Within HSE06@PBE, a two-dimensional structure of PbTe is found to have an EA of 3.08 eV. rhombohedral ZnTlGaO₄ (R3m, No. 160) (at p = 4.5 GPa) was studied in SCAN, where its m_e* equals 0.17 mₑ. Within PET-OMAD-S (machine-learned potential), Cu3Zn2 (R-3m) (+3% biaxial strain in the (0001) plane) is found to have a cell volume per atom of 12.7 Å³/atom. calcite-type ZnCO₃ (-3.6% [0001] uniaxial strain, lateral dimensions fixed) was studied in HSE06@PBE, where its calculated minimum direct band gap equals 6.986 eV. Within GGA-PBE, a two-dimensional structure of WMoSe₄ (under an in-plane biaxial strain of -2.4%) is found to have a calculated minimum direct band gap of 1.498 eV. Within GGA-PBE, tetragonal Fe₄Co₃Ni (P4/mmm, No. 123) (uniaxial strain ε = +0.5% along [110]) is found to have a cell volume per atom of 11.5 Å³/atom. Hf2TiS3Se3 (P3m1) was studied in PBE0, where its calculated minimum direct band gap equals 1.668 eV. orthorhombic ZrP₂S₆ (Fdd2, No. 43) was studied in GGA-PBEsol, where its density ρ equals 2.328 g/cm3, its ⟨d_NN⟩ equals 2.089 Å, its lattice constant a equals 7.831 Å, its unit-cell edge length b equals 11.53 Å, its cell parameter along the c axis equals 21.84 Å and its mean Zr-site bond distance (CN = 6) equals 2.554 Å. Within GGA-PBEsol, rhombohedral ZrMoMn₂Ru₄ (R-3m, No. 166) (under biaxial strain of -0.75% in the (0001) plane) is found to have an electronic density of states near the Fermi level (within about 0.2 eV) of 0.731 states/eV per atom, a spin polarization P close to the Fermi level of 56.76 %, a max. atomic spin moment m_s of 3.234 μB, an elastic strain energy of 2.460 meV atom⁻¹ and an avg. in-plane stress (+ = tension) of -3.240 GPa. Within GGA-PBEsol, hexagonal ZrN (P6₃/mmc, No. 194) (uniaxial strain ε = +1% along [0001]) (remark: without LO-TO splitting) is found to have a highest-frequency Γ mode without LO–TO splitting of 448 cm⁻¹. orthorhombic CoNi₃Si₈ (Pmmm, No. 47) was studied in RPBE (remark: doubtful: it includes the strain energy of another functional's geometry), where its formation energy from the elements equals -0.34 eV per atom. Within HSE, B1 InN is found to have a calculated band gap of 0.94 eV. Experiment gives InN (P63mc) a band gap of 0.7 eV (approximate). Within r²SCAN, orthorhombic WTiGe₂ (Pmm2, No. 25) (uniaxial strain ε = -1.5% along [001]) is found to have a lattice constant a of 3.144 Å, a unit-cell edge length b of 4.096 Å, a cell parameter along the c axis of 4.837 Å, a density ρ of 10.05 g/cm3, a ⟨d_NN⟩ of 2.653 Å and a minimum distance from W to its nearest neighbors of 2.643 Å. rhombohedral YTaAg₂Cu₈ (R3m, No. 160) was studied in SevenNet-l3i5 (machine-learned potential), where its compression modulus equals 131 GPa. Within GGA-PBE, fluorite-type NiSi₂ (uniaxial strain ε = +1% along [111]) (remark: without LO-TO splitting) is found to have a highest-frequency Γ mode without LO–TO splitting of 313 cm⁻¹. Within SevenNet-l3i5 (machine-learned potential), orthorhombic CuMnAs (Pmm2, No. 25) (under biaxial strain of +0.5% in the (001) plane) is found to have a cell volume per atom of 14.4 Å³/atom.